DFT-PBEsol run on barium titanate (space group Pm-3m), on the lattice of PbTiO3 finished: bulk modulus = 218 GPa; vs expt.: unstrained BaTiO3 (cubic perovskite, Pm-3m): bulk modulus 200 GPa
rigid-ion Morse (force field) run on Mg4SnSiO8 (space group F-43m) finished: bulk modulus = 149 GPa